Simulation summary

## structurally distorted (100)-oriented cubic TaN with a bare surface, surface Ta atom (bonded to 5 N, and to O of the adsorbate; 0.2 Å below the adsorbate-free surface's top heavy atom) beside intact adsorbed MoOCl4, adsorbate coverage of 0.65 per nm²
RPBE ΔSCF on r²SCAN+rVV10 geometries results
remark: its lab check passed, but had no case like this; the thin slab distorts; the surface is metastable, as it has a lower form; partly dissociated, with a bond stretched by over 18%; the slab is probably too thin, so it may be 0.4 eV off; at best metastable, as a reacted form is lower
core-level Ta 4f7/2 binding-energy shift (relative to the substrate's own line): 0.13 eV